{"compound": "Al2Ni", "space_group": "I4/mcm", "method": "OFR2", "energy of formation [eV/atom]": -0.47}
{"compound": "Fe6GaIn", "space_group": "P4/mmm", "method": "hybrid DFT (HSE06)", "remark": "doubtful: it relaxed to a cell whose proportions differ from the given one's by over 8%", "energy of formation [eV/atom]": -0.02}
{"compound": "Pd2B", "space_group": "I4/mcm", "method": "DFT (PBEsol)", "energy of formation [eV/atom]": -0.13}
{"compound": "Ti6PdSn", "space_group": "P3", "method": "OFR2", "remark": "doubtful: it includes the strain energy of another functional's geometry", "energy of formation [eV/atom]": -0.35}
{"compound": "HfTaSnSe6", "space_group": "Cm", "method": "rev-vdW-DF2", "energy of formation [eV/atom]": -0.80}
{"compound": "ZnBi2O6", "space_group": "Pnnm", "method": "DFT (r2SCAN)", "energy of formation [eV/atom]": -1.04}
{"compound": "PtAg5", "space_group": "C2/m", "method": "DFT (PBEsol)", "energy of formation [eV/atom]": 0.00}
{"compound": "Ca₂MgHgSb₄", "space_group": "I-4m2", "method": "SOGGA", "remark": "doubtful: it includes the strain energy of another functional's geometry", "energy of formation [eV/atom]": -0.56}
{"compound": "calcium pyrotantalate", "space_group": "Fd-3m", "method": "SCAN", "energy of formation [eV/atom]": -3.34}
{"compound": "WMo₂S₂Te₄", "space_group": "P3m1", "method": "vdW-DF2", "energy of formation [eV/atom]": -0.29}
{"compound": "lithium hexafluorohafnate", "space_group": "P312", "method": "DFT (r2SCAN)", "energy of formation [eV/atom]": -3.71}
{"compound": "Al₆N₃PAs₂", "space_group": "P3m1", "method": "DFT (r2SCAN)", "energy of formation [eV/atom]": -0.74}
{"compound": "Ta₃NbW₂Pt₂", "space_group": "Pmm2", "method": "MS-B86bl", "remark": "doubtful: it includes the strain energy of another functional's geometry", "energy of formation [eV/atom]": -0.32}
{"compound": "Sc₄PbAsTe₂", "space_group": "P2/m", "method": "DFT (PBEsol)", "energy of formation [eV/atom]": -1.07}
{"compound": "BaSr2Li4", "space_group": "Immm", "method": "DFT-LDA", "remark": "doubtful: it includes the strain energy of another functional's geometry", "energy of formation [eV/atom]": 0.06}
{"compound": "InAl4N2As3", "space_group": "I-4m2", "method": "DFT (PBEsol)", "energy of formation [eV/atom]": -0.42}